{"compound": "MoIr3", "space_group": "P63/mmc", "system": "Nb substituting for Mo, 16.7% Nb", "method": "MS0", "density of states within about 0.4 eV of the Fermi energy [states/eV per atom]": 0.518}